Task: estimate the SOGGA result for Zr2VAuN (space group P4/mmm).
Answer: average DOS within approximately ±0.4 eV of the Fermi level 0.736 states/eV per atom

Task: estimate the AM05 result for the neutral H interstitial (H_i) in Ta5AlSi2 (space group I4/mcm) (32-site supercell).
Answer: average DOS within approximately ±0.4 eV of the Fermi level 0.287 states/eV per atom

Task: estimate the GGA-PBEsol result for WFe4Zn (space group F-43m).
Answer: average DOS within approximately ±0.4 eV of the Fermi level 0.958 states/eV per atom, degree of spin polarisation around E_F -11.59 % and highest spin magnetic moment among all atomic sites 1.535 μ_B

Q: What does HSE give for a neutral Ti vacancy (V_Ti) in TiCoAl (space group Cmcm) (36-site supercell)?
A: The average DOS within approximately ±0.4 eV of the Fermi level is 0.395 states/eV per atom.

Task: estimate the optB88-vdW result for Mo6PtGa (space group Pm-3).
Answer: average DOS within approximately ±0.4 eV of the Fermi level 0.724 states/eV per atom

Task: estimate the r2SCAN+SOC result for a neutral C interstitial in La2Zn5Al3 (space group P-4m2) (30-atom cell).
Answer: average DOS within approximately ±0.4 eV of the Fermi level 0.391 states/eV per atom

Q: What does GGA-PBEsol give for Li incorporated on the Ge sublattice (Li_Ge) in Y5Ge3 (space group P6_3/mcm) (16.7% Li-doped)?
A: The average DOS within approximately ±0.4 eV of the Fermi level is 0.845 states/eV per atom.

Task: estimate the r2SCAN+rVV10 result for TiRu2Ni (space group P4/mmm).
Answer: average DOS within approximately ±0.4 eV of the Fermi level 0.897 states/eV per atom

Task: estimate the rMS-RPBEl result for Ta4N5 (space group I4/m).
Answer: average DOS within approximately ±0.4 eV of the Fermi level 0.193 states/eV per atom

Q: What does rVV10 give for a neutral Ta vacancy (site 2 of 2) in Ta2NbWS8 (space group Pmm2) (24-atom cell)?
A: The average DOS within approximately ±0.4 eV of the Fermi level is 0.539 states/eV per atom.

Task: estimate the HSE result for RuCoCu2Al6 (space group P3m1).
Answer: average DOS within approximately ±0.4 eV of the Fermi level 0.298 states/eV per atom

Task: estimate the r²SCAN result for Lu incorporated on the Ca sublattice (Lu_Ca) in CaCuO2 (space group P4/mmm) (1 out of 8).
Answer: average DOS within approximately ±0.4 eV of the Fermi level 0.162 states/eV per atom

Task: estimate the HSE result for Ti2CoNi2Si10 (space group R-3m).
Answer: average DOS within approximately ±0.4 eV of the Fermi level 0.218 states/eV per atom

Task: estimate the HSE result for a neutral Mo vacancy (V_Mo) (15-fold site) in Mo4Fe3 (space group Cmmm) (42-site supercell).
Answer: average DOS within approximately ±0.4 eV of the Fermi level 0.596 states/eV per atom, net spin magnetic moment per cell 0.001 μ_B and highest spin magnetic moment among all atomic sites 2.932 μ_B

Task: estimate the r²SCAN result for Ag substituting for In (site 2 of 2) in InSb-IV (space group Cmcm) (1 in 12) (remark: doubtful: this method may have relaxed the cell to another structure than the given one).
Answer: average DOS within approximately ±0.4 eV of the Fermi level 0.364 states/eV per atom

Q: What does HSE give for a neutral Si vacancy (V_Si) (next to 2 Ge, 2 Mo, 2 Si and 2 Ta) in TaMo3Ge4Si4 (space group Pm) (24-site supercell)?
A: The average DOS within approximately ±0.4 eV of the Fermi level is 0.285 states/eV per atom.

Task: estimate the OFR2 result for neutral antisite vanadium on the Mo sublattice (site 1 of 3) in VMo3Ge5Si3 (space group Pm) (24-site supercell).
Answer: average DOS within approximately ±0.4 eV of the Fermi level 0.364 states/eV per atom

Task: estimate the HSE12s result for Te substituting for S (6-fold site) in Nb3S4 (space group P63/m) (1 in 16).
Answer: average DOS within approximately ±0.4 eV of the Fermi level 0.327 states/eV per atom

Task: estimate the EV93 result for HfAu6In (space group C2/m).
Answer: average DOS within approximately ±0.4 eV of the Fermi level 0.256 states/eV per atom

Task: estimate the HSE result for La2CuZnSi2 (space group P-6m2).
Answer: average DOS within approximately ±0.4 eV of the Fermi level 0.534 states/eV per atom

Task: estimate the r²SCAN result for TaW3Mo8 (space group Immm).
Answer: average DOS within approximately ±0.4 eV of the Fermi level 0.494 states/eV per atom

Task: estimate the GGA-PBEsol result for a neutral O vacancy (V_O) (next to 2 Ti) in Ba2TiNbO6 (space group P4/mmm) (30-site supercell).
Answer: average DOS within approximately ±0.4 eV of the Fermi level 0.325 states/eV per atom

Q: What does GGA-PBEsol give for Ru incorporated on the Ir sublattice (Ru_Ir) in MoIr2Al (space group P4/mmm) (1 out of 16)?
A: The average DOS within approximately ±0.4 eV of the Fermi level is 0.358 states/eV per atom.

Q: What does GGA-PBEsol give for Co incorporated on the Ni sublattice (Co_Ni) in Pd3Ni (space group C2/m) (1 out of 8)?
A: The average DOS within approximately ±0.4 eV of the Fermi level is 1.516 states/eV per atom, the degree of spin polarisation around E_F is -42.34 %, the net spin magnetic moment per cell is 15.05 μ_B and the highest spin magnetic moment among all atomic sites is 2.149 μ_B.

Q: What does HSE give for BiP (space group P2/m)?
A: The average DOS within approximately ±0.4 eV of the Fermi level is 0.114 states/eV per atom.

Task: estimate the HSEsol result for CaIrSn3 (space group I4mm).
Answer: average DOS within approximately ±0.4 eV of the Fermi level 0.348 states/eV per atom

Q: What does vdW-DF give for Cl incorporated on the S sublattice (Cl_S) (next to 2 Sn and 1 Ti) in ZrTiSn2S8 (space group P2/m) (1 out of 16)?
A: The average DOS within approximately ±0.4 eV of the Fermi level is 0.168 states/eV per atom.

Q: What does TASK give for Nb incorporated on the Ti sublattice (Nb_Ti) (6-fold site) in Ti2Ni (space group Fd-3m) (1 out of 16)?
A: The average DOS within approximately ±0.4 eV of the Fermi level is 1.111 states/eV per atom.

Q: What does vdW-DF3-opt2 give for a neutral H interstitial in Cu3Al (space group P63/mmc) (24-atom cell)?
A: The average DOS within approximately ±0.4 eV of the Fermi level is 0.288 states/eV per atom.

Task: estimate the MS-PBEl result for a neutral La vacancy (V_La) in MgLaCu2Si2 (space group C2/m) (24-site supercell).
Answer: average DOS within approximately ±0.4 eV of the Fermi level 0.361 states/eV per atom

Q: What does LDA give for Al incorporated on the Mg sublattice (Al_Mg) in Mg3Zr4 (space group P6_3/m) (1 out of 12)?
A: The average DOS within approximately ±0.4 eV of the Fermi level is 0.850 states/eV per atom.

Q: What does r²SCAN give for Ga incorporated on the Ni sublattice (Ga_Ni) in Co2PdNi (space group P-6m2) (25% Ga-doped)?
A: The average DOS within approximately ±0.4 eV of the Fermi level is 0.904 states/eV per atom, the degree of spin polarisation around E_F is -67.39 %, the net spin magnetic moment per cell is 18.2 μ_B and the highest spin magnetic moment among all atomic sites is 2.049 μ_B.